Calculated properties

crystal & case & theory & remark & result \\
\hline
a-GaZnO (Ga:Zn = 1:1) & O atom (bonded to 1 Ga and 3 Zn at 1.87 to 2.11 Å), defect-free, melt-quenched sample 7 & r2SCAN with semicore states & such values missed their lab check; a learned potential made the glass & quadrupole coupling C_Q of ¹⁷O 2.34 MHz \\
GaP (F-43m) with Be on 3.12% of the Ga sites (7.7×10²⁰ cm⁻³) & periodic array of neutral dopants, at the undoped r2SCAN lattice, no spin-orbit coupling & r2SCAN meta-GGA & not checked against measurements & dopant scattering potential for holes (rms matrix element times cell volume, between states 0.58 Å⁻¹ apart and 0.27 eV from the band edge) 21 eV Å³ \\